When the aqueous-phase ligand exchange [La(C2O4)(H2O)7]⁺ + C2O4²⁻ → [La(C2O4)2(H2O)4]⁻ + 3 H2O (ligand, in any protonation state: oxalate) is calculated with ωB97M-V/C-PCM//B3LYP-D4 with no outer waters (remark: the same calculation in ωB97M-V/SMD missed its lab check), the common logarithm of the equilibrium binding constant at 25 °C is 13.8.

When O interstitial near the amorphous ZrO2/amorphous Al2O3 interface (2.7 Å into the amorphous ZrO2 from interface 1, bonded to 1 Al + 1 O at charge +2, bonded to 3 Al at charge -2) is calculated with TASK (remark: one site in one model; one charge is only metastable; the glass itself may hold the carrier; includes a wider rearrangement of the stack; the defect moves or rebonds away from this site; its depth differs with its charge; the same calculation in HSE06 missed its lab check), the defect level (+2/+1) above EV of a-ZrO2 is -0.23 eV.